According to r2SCAN meta-GGA, mode I cleavage on (111) in lead (Pb) (space group Fm-3m, no. 225) (split where the atomic layer spacing is 2.88 Å) has a cleavage stress σ at an opening of 0.15 Å (unrelaxed) of 2.10 GPa, a cleavage stress σ at an opening of 0.3 Å (unrelaxed) of 3.05 GPa, a cleavage stress σ at an opening of 0.45 Å (unrelaxed) of 3.66 GPa, a cleavage stress σ at an opening of 0.6 Å (unrelaxed) of 3.91 GPa, a cleavage stress σ at an opening of 0.65 Å (unrelaxed) of 3.95 GPa and a cleavage stress σ at an opening of 0.8 Å (unrelaxed) of 3.81 GPa.

At the r2SCAN meta-GGA level, cleavage through a sheet of O on Si sites in the (111) plane of CoSi2 (space group Fm-3m) (fluorite-type structure, 2.05 O per nm² or 1 per 4 primitive cells of the plane, neutral cell, cut between atomic planes 1.53 Å apart, with Si outermost on both sides) (remark: r2SCAN probably overstates the clean faces' magnetism) shows a cleavage stress σ at an opening of 0.25 Å (unrelaxed) of 22.2 GPa, a cleavage stress σ at an opening of 0.45 Å (unrelaxed) of 25.5 GPa, a cleavage stress σ at an opening of 0.65 Å (unrelaxed) of 23.0 GPa, a cleavage stress σ at an opening of 0.9 Å (unrelaxed) of 16.9 GPa, a cleavage stress σ at an opening of 1.4 Å (unrelaxed) of 8.04 GPa and a cleavage stress σ at an opening of 2.2 Å (unrelaxed) of 2.57 GPa.